{"formula": "IrPd2NiSi4", "sg": "Pm", "xc": "r2SCAN+rVV10", "density of states within about 0.4 eV of the Fermi level [states/eV per atom]": 0.232}